formula	case	method	remark	result
Ta replacing Hf near the interface of an amorphous HfO₂ layer on amorphous SiO₂	7-coordinated site (all O) in amorphous HfO₂, 0.1 Å away from interface 2	HSE06	one site in one model	net spin polarization N↑ − N↓ in charge state -3 2 μB; shortest bond length of the Ta atom, to O, charge state -3 2.110 Å; IAO-based partial atomic charge on Ta at total charge -3 1.10 e; Hirshfeld spin moment of the Ta atom carrying the most spin, charge state -3 1.44 μB
P on Si's site near the interface of SiO2 on the polar faces of 4H-SiC	2.3 Å into the amorphous SiO2 from interface 2, the C face, (000-1), of 4H-SiC against SiO2, at a site bonded to 1 C + 3 O	HSE06	one site in one model; its depth differs with its charge	net spin polarization N↑ − N↓ in charge state +1 0.00 μB; shortest bond length of the P atom, to O, charge state +1 1.526 Å; IAO-based partial atomic charge on P at total charge +1 2.03 e
interstitial Zn near the interface of amorphous SiO₂ on amorphous InGaZnO₄ (model 2)	z = 0.7 Å into a-SiO₂ (z = 0 at interface 1), nearest bonded atoms 4 O at q = +2 and 4 O at q = 0	HSE06	one site in one model	net spin polarization N↑ − N↓ in charge state +1 1 μB; shortest bond length of the Zn atom, to O, charge state +1 2.084 Å; IAO-based partial atomic charge on Zn at total charge +1 1.54 e; Hirshfeld spin moment of the In atom carrying the most spin, charge state +1 0.46 μB
C on O's site with added H near the interface of amorphous Al2O3 on amorphous InGa3Zn2O8	1.8 Å into the amorphous InGa3Zn2O8 from interface 1	HSE06	one site in one model; the passivant doesn't stay bonded at the defect	net spin polarization N↑ − N↓ in charge state +7 0.00 μB
Si vacancy near the SiO₂/Si₀.₇₅Ge₀.₂₅(110) interface (Si₀.₇₅Ge₀.₂₅ strained to Si)	0.8 Å deep in Si₀.₇₅Ge₀.₂₅ from interface 1, site coordinated by 1 O and 3 Si	HSE06	one site in one model	net spin polarization N↑ − N↓ in charge state +2 0.00 μB; shortest O–Si separation across the vacancy, charge state +2 1.63 Å
Si dangling bond (backed by three Si) with added H near the interface of HfO2/SiO2 on Si(001)	d = 0.7 Å into Si, interface 4: lower Si(001)/SiO₂	HSE06	one site in one model	net spin polarization N↑ − N↓ in charge state 0 0.00 μB
substitutional N on a threefold-coordinated Ge site with three Ge neighbors near the GeO₂/Ge(001) interface	1.5 angstroms inside the germanium from interface 2	HSE06	one site in one model	net spin polarization N↑ − N↓ in charge state -2 0.00 μB; shortest bond length of the N atom, to Ge, charge state -2 1.846 Å; IAO-based partial atomic charge on N at total charge -2 -0.93 e
regular Si-Si bond with added H and OH near the interface of Si4O5N2 on Si(001)	z = 0.1 Å into amorphous Si₄O₅N₂, with z = 0 at interface 2	HSE06	one site in one model; its depth differs with its charge	net spin polarization N↑ − N↓ in charge state 0 0.00 μB
C on O's site with added H near the interface of amorphous HfO2 on amorphous InGaZnO4	1.0 Å into the amorphous InGaZnO4 from interface 2	HSE06	one site in one model	net spin polarization N↑ − N↓ in charge state 0 1 μB; Hirshfeld spin moment of the C atom carrying the most spin, charge state 0 0.57 μB